First-principles data

SnSi2O6 [#5], +1.2% (100) biaxial strain / PBEsol / lattice constant a 9.118 Å / lattice constant b 4.929 Å / lattice constant c 5.755 Å / density 3.479 g/cm³ / mean distance to the nearest neighbour 1.664 Å / shortest distance from O to its first shell of neighbours 1.626 Å
RbAg4In6 [#187], at p = 8 GPa / r2SCAN / lattice constant a 7.897 Å / lattice constant c 4.406 Å / density 8.415 g/cm³ / mean distance to the nearest neighbour 2.837 Å / shortest distance from In to its first shell of neighbours 2.758 Å / longest distance from In to its first shell of neighbours 3.497 Å
Al3P3N8 [#174], at p = 15 GPa / LDA / lattice constant a 7.558 Å / lattice constant c 2.799 Å / density 3.429 g/cm³ / mean distance to the nearest neighbour 1.632 Å / mean distance from the P site to its 4 nearest neighbours 1.640 Å
NaLiTa2O4 [#164] / PBE / lattice constant a 2.941 Å / lattice constant c 11.16 Å / density 9.052 g/cm³ / mean distance to the nearest neighbour 2.174 Å / shortest distance from Ta to its first shell of neighbours 2.157 Å / longest distance from Ta to its first shell of neighbours 2.161 Å